DFT results

lanthanum silicide (La2Si3) in P-1 by r²SCAN → bare plasma frequency ωpl 1.84 eV, Fermi velocity vF (rms) 2.64 ×10⁵ m/s, ρ0 × λ 41.2 ×10⁻¹⁶ Ω m², ħω_p,min 1.52 eV, plasma frequency along the direction where it is highest 2.09 eV, resistivity scaling figure of merit ρλ for the best axis 32.7 ×10⁻¹⁶ Ω m²
La-Ga-Sn compound La3Ga2Sn2 in Immm by r²SCAN → bare plasma frequency ωpl 2.08 eV, Fermi velocity vF (rms) 3.06 ×10⁵ m/s, ρ0 × λ 39.5 ×10⁻¹⁶ Ω m², ħω_p,min 1.05 eV, plasma frequency along the direction where it is highest 3.14 eV, resistivity scaling figure of merit ρλ for the best axis 18.7 ×10⁻¹⁶ Ω m²
OS3Sc8 in R-3m by r²SCAN → bare plasma frequency ωpl 1.91 eV, Fermi velocity vF (rms) 2.04 ×10⁵ m/s, ρ0 × λ 30.4 ×10⁻¹⁶ Ω m², spin polarization of the current -8 %
Ti8Si2C3N3 in P-3m1 by r²SCAN → bare plasma frequency ωpl 3.15 eV, Fermi velocity vF (rms) 3.66 ×10⁵ m/s, ρ0 × λ 20.7 ×10⁻¹⁶ Ω m², ħω_p,min 1.85 eV, plasma frequency along the direction where it is highest 3.63 eV, resistivity scaling figure of merit ρλ for the best axis 16.0 ×10⁻¹⁶ Ω m²